DFT results

r²SCAN+rVV10 shifted to the HSE06 gap gives Cs3Ce2PuSe6 (C2/m) a RI at 589 nm (close to the ab-plane normal) of 2.08, a n(589 nm) at 3° from the a axis of 2.19 and an index of refraction for b-polarized light (589 nm) of 2.21.

DFT (r2SCAN) gives monoclinic Ag2 Au1 Ga1 Zn1 (P2$_{1}$/m, no. 11) an ω$_{p}$ of 6.71 eV, a Fermi velocity v$_{F}$ (rms) of 10.1 ×10⁵ m/s, a product of electrical resistivity ρ and carrier mean free path λ of 11.8 ×10⁻¹⁶ Ω m², a lowest plasma frequency ω$_{p}$ of 5.82 eV, a highest plasma frequency ω$_{p}$ in any direction of 7.90 eV and a product of bulk resistivity and mean free path (ρ$_{0λ}$) along the optimal axis of 8.84 ×10⁻¹⁶ Ω m².